{"formula": "mazorite (Ba3P2O8)", "case": "+6.75% shear strain between [1-100] and [11-20]", "xc": "PBEsol", "static dielectric constant κ": 15}
{"formula": "In2Se5", "sg": "I4/m", "xc": "r²SCAN", "static dielectric constant κ": 24}
{"formula": "Mg3ZnSeTe3", "sg": "Cm", "xc": "PBEsol", "static dielectric constant κ": 9}
{"formula": "Cd2Zn3S2Se3", "sg": "Imm2", "case": "-2.25% uniaxial strain along [010]", "xc": "PBEsol", "remark": "doubtful", "static dielectric constant κ": 10}
{"formula": "GaAl6As5P2", "sg": "R3m", "xc": "PBEsol", "static dielectric constant κ": 12}
{"formula": "KNa2POS3", "sg": "Cm", "case": "+4.5% biaxial strain in the (001) plane", "xc": "r²SCAN", "static dielectric constant κ": 7}
{"formula": "NaPN2", "sg": "I-42d", "case": "on the lattice of CuPN2", "xc": "PBEsol", "static dielectric constant κ": 7}
{"formula": "Na4Br2IClF4", "sg": "Amm2", "xc": "r²SCAN", "static dielectric constant κ": 5}
{"formula": "InBAl3N5", "sg": "R3m", "xc": "PBEsol", "remark": "doubtful", "static dielectric constant κ": 15}
{"formula": "Ba2SrSO6", "sg": "Fm-3m", "case": "at 4.5 GPa", "xc": "r²SCAN", "static dielectric constant κ": 14}
{"formula": "SnGe2SiO8", "sg": "Cmmm", "xc": "PBEsol", "static dielectric constant κ": 15}
{"formula": "BiAlS3", "sg": "P2_1/m", "xc": "PBEsol", "static dielectric constant κ": 27}
{"formula": "Na2LiRhCl6", "sg": "R3", "case": "+0.8% uniaxial strain along [0001]", "xc": "PBEsol", "static dielectric constant κ": 6}
{"formula": "cubic perovskite CsMgCl3", "sg": "Pm-3m", "xc": "PBEsol", "static dielectric constant κ": 9}
{"formula": "LaZrSbO6", "sg": "P312", "xc": "PBEsol", "static dielectric constant κ": 19}
{"formula": "Ba4PI4Br", "sg": "C2/m", "case": "+1.6% biaxial strain in the (100) plane, other dimensions held", "xc": "PBEsol", "static dielectric constant κ": 10}
{"formula": "FrAu2CuSe2", "sg": "C2/m", "xc": "PBEsol", "static dielectric constant κ": 9}
{"formula": "NaLiAg2HfS4", "sg": "P-42m", "case": "-2% biaxial strain in the (001) plane", "xc": "r²SCAN", "static dielectric constant κ": 6}
{"formula": "La2SeSCl2", "sg": "Pmn2_1", "xc": "r2SCAN+D4", "static dielectric constant κ": 19}
{"formula": "La2AgAuO6", "sg": "Pm", "xc": "PBEsol", "remark": "doubtful", "static dielectric constant κ": 15}
{"formula": "MgCu2SiS4", "sg": "I-42m", "case": "+2.25% biaxial strain in the (001) plane", "xc": "r2SCAN+D3(BJ)", "static dielectric constant κ": 8}
{"formula": "Cs2TlInO4", "sg": "P2/m", "xc": "r²SCAN", "static dielectric constant κ": 15}
{"formula": "Rb2AsOF5", "sg": "I4mm", "xc": "r²SCAN", "static dielectric constant κ": 5}
{"formula": "LaBiAl2O6", "sg": "R3", "case": "+2% biaxial strain in the (0001) plane", "xc": "r²SCAN", "static dielectric constant κ": 64}
{"formula": "Ca2H3Br", "sg": "P-3m1", "xc": "PBEsol", "remark": "doubtful: it relaxed to a cell whose proportions differ from the given one's by over 8%", "static dielectric constant κ": 14}
{"formula": "Rb2SCl6", "sg": "Fm-3m", "case": "on the lattice of Rb2SeCl6", "xc": "r²SCAN", "static dielectric constant κ": 8}
{"formula": "KNaLiVS4", "sg": "I-4", "xc": "PBEsol", "static dielectric constant κ": 10}
{"formula": "Sr2TiSnO6", "sg": "C2/m", "xc": "r2SCAN+D3(BJ)-ATM", "static dielectric constant κ": 28}
{"formula": "Sr2BiSbO6", "sg": "R-3", "xc": "PBEsol", "static dielectric constant κ": 30}
{"formula": "InGaSc2N4", "sg": "R3m", "case": "on the lattice of InGaAl2N4", "xc": "r²SCAN", "static dielectric constant κ": 11}
{"formula": "half-Heusler TiFeTe", "xc": "r²SCAN", "static dielectric constant κ": 35}
{"formula": "La3Tl3Se2STe3", "sg": "Cm", "xc": "r²SCAN", "static dielectric constant κ": 20}